- TiFe2P2 in P-3m1: r2SCAN Vzz(Ti) 0.39 ×10²¹ V/m², ηQ(Ti) 0.32, abs(CQ) for Ti 2.33 MHz, highest NQR transition frequency for Ti 0.494 MHz, Vzz(Fe) -0.52 ×10²¹ V/m², ηQ(Fe) 0.61
- YAu₂Zn₃ in C2/m: r2SCAN ε1 at 633 nm -13, optical dielectric constant (imaginary part, 633 nm) 16
- Zr₃Rh₄Cu in Pmmm: r2SCAN interband ε2 averaged over 800–2500 nm 26
- DyMnGe in Pnma: r2SCAN heat of formation -0.7 eV per atom
- RbK₂AgF₆ in P2₁/c: r2SCAN hole effective mass along b 6.1 mₑ, hole effective mass mh* at 2° from [100] 7.3 mₑ, hole effective mass at 2° from the normal to the ab plane 18 mₑ
- CdUMoO6 in P42nm: r2SCAN+U heat of formation -2.4 eV per atom
- Cd(PF6)Cl in P1: r2SCAN+rVV10 n(Cd 4d) per atom summed over filled states 10, Cd 4d-band center vs. VBM (occupied states) -6.39 eV, n(P 3p) per atom summed over filled states 0.8, P 3p-band center vs. VBM (occupied states) -7.13 eV, n(Cl 3p) per atom summed over filled states 5.6, Cl 3p-band center vs. VBM (occupied states) -0.60 eV
- BiMnSe₂Br in C2/m: r2SCAN+rVV10 density-of-states mass of conduction electrons 0.49 mₑ, effective density of states in the conduction band at room temperature 8.6e+18 cm^-3, energy offset of the next same-spin conduction band 0.38 eV, effective mass of holes 0.74 mₑ, hole density-of-states effective mass 1.7 mₑ, effective density of states in the valence band at room temperature 5.6e+19 cm^-3